First-principles data

| Crystal | System | Theory | Remark | Result |
|---|---|---|---|---|
| pristine Cu(111) | ordered monolayer of the thiol C10H5F17S (R-SH → RS* + ½ H2, R = 1H,1H,2H,2H-perfluorodecyl), 3.64 molecules per square nanometre, with 2 in the computational cell | r²SCAN+rVV10 on rev-vdW-DF2 geometries | not checked against measurements; without the metal adatoms that real thiolates bind | per-molecule reaction energy ΔE_r (from the uncoated surface and gaseous reactant, ΔE_r < 0 favorable) -2.17 eV |
| TiO2(101) (anatase, clean surface) | ordered monolayer of the carboxylic acid C19H38O2 (R-COOH → RCOO* + H*, R = octadecyl, H* on a surface anion), 2.58 molecules per square nanometre, with 1 in the computational cell | optB88-vdW on rev-vdW-DF2 geometries | not checked against measurements | per-molecule reaction energy ΔE_r (from the uncoated surface and gaseous reactant, ΔE_r < 0 favorable) -3.42 eV |
| bare Mo(110) | ordered monolayer of the alkyne C6H10 (R-C≡CH → RCC* + ½ H2, R = butyl), 4.77 molecules per nm², 1 per cell | r²SCAN+rVV10 on rev-vdW-DF2 geometries | not checked against measurements | per-molecule reaction energy ΔE_r (from the uncoated surface and gaseous reactant, ΔE_r < 0 favorable) -3.88 eV; bare-surface work function Φ_0 4.76 eV |
| bare (0001) surface of α-Al2O3 | ordered monolayer of the alcohol C8H18O (R-OH → RO* + H*, R = octyl, H* on a surface anion), 3.41 molecules per square nanometre, with 2 in the computational cell | rev-vdW-DF2 | not checked against measurements; protons moved, so the layer isn't quite the equation's product; a surface atom has sunk, which raises the work function, and another form may be as low | per-molecule reaction energy ΔE_r (from the uncoated surface and gaseous reactant, ΔE_r < 0 favorable) -2.28 eV; reaction energy per unit area relative to the uncoated surface and gas-phase molecules (negative = favorable) -7.8 eV/nm² |